Computed values

formula, symmetry, case, method, remark, defect formation energy [eV], measured
WMoS2Te2, P3m1, "neutral Mo-on-Te antisite (next to 3 Mo), 24-atom cell, from the pure elements", DFT-LDA, doubtful: it includes the strain energy of another functional's geometry, 4.29, -
Ge1 Mg2 O6 Sn1, R3, "Vac_Mg^0 center (site 1 of 2), 40-atom supercell, referenced to the pure elements", MACE-MPA-0 (machine-learned potential), -, 7.49, -
Ge1 Si1 W1, I4mm, "Vac_W^0 center, 27-atom supercell, referenced to the pure elements", DFT (PBEsol), -, 2.38, -
Mo1 S1 Te3 W1, P3m1, "S_i^0 center, 24-atom supercell, referenced to the pure elements", MACE-MPA-0 (machine-learned potential), doubtful: it includes the strain energy of another functional's geometry, 1.69, -
NbW3Se8, Pmm2, "neutral Se vacancy (site 1 of 4), 24-atom cell, from the pure elements", r2SCAN+D3(BJ), -, 3.55, -
InGaAlN3, Imm2, "neutral N vacancy (next to 2 Ga and 2 In), 30-atom cell, from the pure elements", DFT (PBE), doubtful: it includes the strain energy of another functional's geometry, 2.28, -
Al1 In2 P3, P-3m1, "Vac_In^0 center, 24-atom supercell, referenced to the pure elements", revTPSS, doubtful: it includes the strain energy of another functional's geometry, 2.12, -
Ce1 Ge2 Mn2, I4/mmm, "Vac_Ge^0 center, 25-atom supercell, referenced to the pure elements", DFT (PBEsol), -, 3.50, -
LiGa, Fd-3m, "neutral Ga vacancy, 32-atom cell, Li-rich", rev-vdW-DF2, doubtful: it includes the strain energy of another functional's geometry, -0.26, -
GaN (gallium nitride), -, "F_i^0 center, supercell size: 36 atoms, chemical potential limit: Ga-rich", SevenNet-0 (machine-learned potential), -, 0.38, -
Al2AsSb, P1, "neutral Al vacancy (site 1 of 6), 24-atom cell, from the pure elements", MACE-MPA-0 (machine-learned potential), -, 2.23, -
Ge4 Ti1 V1, F222, "Ti_V^0 center, 36-atom supercell, referenced to the pure elements", DFT (r2SCAN), -, -0.96, -
In3Ga2AlP6, P3m1, "neutral P vacancy (site 5 of 6), 36-atom cell, from the pure elements", DFT (PBE), doubtful: it includes the strain energy of another functional's geometry, 1.95, -
ordered Hf0.75Zr0.25O2, Amm2, "Vac_O^0 center (site 1 of 6), 24-atom supercell, referenced to the pure elements", MACE-MPA-0 (machine-learned potential), -, 5.74, -
Pt1 Si4 Ti3, Pm, "Ti_i^0 center, 32-atom supercell, referenced to the pure elements", SevenNet-l3i5 (machine-learned potential), -, 1.74, -
Hf3 S5 Se1, P3m1, "Vac_Se^0 center, 36-atom supercell, referenced to the pure elements", PBE+D3(BJ), doubtful, 3.65, -
Al4 O8 Sn1, C2/m, "Vac_O^0 center (next to 3 Al), 26-atom supercell, referenced to the pure elements", DFT (PBEsol), -, 6.34, -
ordered Ga0.75Al0.25As, P3m1, "Al_Ga^0 center (site 2 of 3), 32-atom supercell, referenced to the pure elements", DFT (PBE), -, -0.28, -
CuAu-type NaBi, -, "Na_Bi^0 center, supercell size: 32 atoms, chemical potential limit: Bi-rich", r2SCAN+D3(BJ), doubtful: it includes the strain energy of another functional's geometry, 0.96, -
Al1 Ba2 Sb1, Amm2, "Vac_Ba^0 center (next to 4 Al, 8 Ba and 3 Sb), 32-atom supercell, referenced to the pure elements", DFT (PBEsol), doubtful: it includes the strain energy of another functional's geometry, 2.43, -
SiGe, Cm, "neutral Ge vacancy (site 1 of 5), 30-atom cell, Ge-rich", DFT-LDA, doubtful: it includes the strain energy of another functional's geometry, 3.36, -
Ba2 O6 Sn1 Zr1, Fm-3m, "Vac_Sn^0 center, 40-atom supercell, referenced to the pure elements", DFT (r2SCAN), -, 12.01, -
Rh1 Ru1, R-3m, "Vac_Rh^0 center, supercell size: 32 atoms, chemical potential limit: Ru-rich", TPSS, doubtful: it includes the strain energy of another functional's geometry, 3.13, -
HfTa4C5, C2/m, "neutral H interstitial, 30-atom cell, from the pure elements", PET-OMat-S (machine-learned potential), -, 1.78, -
Au, Fm-3m, "neutral Au vacancy, 27-atom cell, from the pure elements", DFT (PBEsol), doubtful, 0.47, "Au (fcc, Fm-3m): vacancy formation energy 0.94 eV (dilatometry and X-ray lattice expansion)"
In4 S1 Se1 Te2, P3m1, "Te_In^0 center (site 1 of 4), 32-atom supercell, referenced to the pure elements", DFT-LDA, doubtful: it includes the strain energy of another functional's geometry, 2.09, -
Al4 As4 Ga1 Sb1, Cm, "Vac_As^0 center (site 4 of 4), 30-atom supercell, referenced to the pure elements", SevenNet-0 (machine-learned potential), -, 2.64, -
Mg1 S3 Te3 Zn5, Pm, "Zn_Te^0 center (site 1 of 3), 24-atom supercell, referenced to the pure elements", DFT (PBEsol), -, 3.09, -
As1 Ir1 Sc1, P31m, "Ir_i^0 center, 27-atom supercell, referenced to the pure elements", DFT (r2SCAN), doubtful: it includes the strain energy of another functional's geometry, 3.71, -
Bi2 Cl1 La1 O4, P4/mmm, "Cl_i^0 center, 32-atom supercell, referenced to the pure elements", LAK, doubtful: it includes the strain energy of another functional's geometry, 3.10, -
C1 Ge1 Si1 Sn1, P3m1, "Vac_Sn^0 center (site 1 of 3), 36-atom supercell, referenced to the pure elements", SCAN, doubtful: it includes the strain energy of another functional's geometry, 3.92, -
Al4 Cu1 Pt1, I422, "Al_Pt^0 center, 24-atom supercell, referenced to the pure elements", PET-OMAD-S (machine-learned potential), -, 2.42, -